| Formula | Space group | Case | Method | Remark | Surface energy σ [J/m2] |
|---|---|---|---|---|---|
| rhombohedral Sb (0001) surface | - | 3.7 Å thick | CHGNet 0.3.0 (machine-learned potential) | - | 0.2 |
| AlN3Sc2 (100) surface | Cmc21 | 5.3 Å thick | PW91 | doubtful: it includes the strain energy of another functional's geometry | 1.4 |
| NaMo3S3 | P63/m | (0001) surface, 6.6 Å film | DFT-LDA | doubtful: it includes the strain energy of another functional's geometry | 1.3 |
| Co2NiSi6 (100) surface | Immm | 5.7 Å thick | PET-OMat-S (machine-learned potential) | - | 1.6 |
| LaCuOSe | P4/nmm | (100) surface, 6.0 Å film | GGA-PBEsol | - | 0.9 |
| Ag3Ni (111) surface | Pm-3m | 4.6 Å thick | EAM (force field) | - | 1.0 |
| Pb2S2SeSn (11-20) surface | P3m1 | 4.3 Å thick | r2SCAN meta-GGA | doubtful: it includes the strain energy of another functional's geometry | 0.2 |
| InNaSe2 (11-20) surface | R-3m | 4.0 Å thick | GGA-PBEsol | - | 0.2 |
| Al9Nb2Ta (001) surface | Immm | 17.2 Å thick | DFT-LDA | doubtful: it includes the strain energy of another functional's geometry | 2.2 |
| GeSi2C2Sn | P3m1 | (11-20) surface, 3.5 Å film | MACE-MPA-0 (machine-learned potential) | - | 0.7 |
| ordered RuGe0.5Si0.5 (110) surface | P4/mmm | 8.3 Å thick | rVV10 | doubtful: it includes the strain energy of another functional's geometry | 1.5 |
| hexagonal ReB2 | P63/mmc | (10-10) surface, 10.1 Å film | GGA-PBE | - | 3.2 |
| Cd2SnTe3 (100) surface | I4/mmm | 6.6 Å thick | GGA-PBE | - | 0.4 |
| Cu3Ga | P63/mmc | (0001) surface, 8.5 Å film | r2SCAN meta-GGA | doubtful: it includes the strain energy of another functional's geometry | 1.3 |
| C14 Laves phase Au2K (10-10) surface | P63/mmc | 15.0 Å thick | GGA-PBE | - | 0.3 |
| CoIr2 (0001) surface | P-3m1 | 12.7 Å thick | PW91 | doubtful: it includes the strain energy of another functional's geometry | 2.0 |
| La2O6S (001) surface | C2/c | 12.1 Å thick | GGA-PBE | - | 0.7 |
| WMoGeSi3 | Amm2 | (010) surface, 6.8 Å film | PW91 | doubtful: it includes the strain energy of another functional's geometry | 2.0 |
| Co2Ni2Pt (11-20) surface | R3m | 5.1 Å thick | MACE-MPA-0 (machine-learned potential) | - | 2.2 |
| CoRh (11-20) surface | R-3m | 6.5 Å thick | MACE-MPA-0 (machine-learned potential) | - | 2.3 |
| MnP-type PdSi (001) surface | Pnma | 15.4 Å thick | GGA-PBEsol | doubtful: it includes the strain energy of another functional's geometry | 1.8 |
| ordered Ga0.6Al0.4As (100) surface | Imm2 | 4.1 Å thick | GGA-PBE | - | 0.5 |
| ordered Mg0.5Cd0.5Te (11-20) surface | R3m | 11.4 Å thick | PET-OMAD-S (machine-learned potential) | - | 0.3 |
| chalcopyrite CdSnAs2 | I-42d | (110) surface, 8.6 Å film | SevenNet-l3i5 (machine-learned potential) | - | 0.4 |
| As2Ir2La (100) surface | P4/nmm | 8.7 Å thick | PET-OMat-S (machine-learned potential) | - | 0.8 |
| AgCo (11-20) surface | R-3m | 9.5 Å thick | GGA-PBE | - | 1.0 |
| ScGaN2 | P3m1 | (11-20) surface, 8.5 Å film | GGA-PBEsol | doubtful: it includes the strain energy of another functional's geometry | 1.5 |
| V3B4 | Immm | (100) surface, 7.4 Å film | DFT-LDA | doubtful: it includes the strain energy of another functional's geometry | 4.4 |
| α-O3Ti2 (0001) surface | - | 7.0 Å thick | GGA-PBE | - | 1.5 |
| LiTaZr (10-10) surface | P63/mmc | 4.1 Å thick | optB88-vdW | doubtful: it includes the strain energy of another functional's geometry | 1.5 |
| CHf5N4 (110) surface | I4/m | 20.4 Å thick | GGA-PBE | - | 2.0 |
| MoP (10-10) surface | P63/mmc | 11.1 Å thick | SevenNet-0 (machine-learned potential) | - | 1.1 |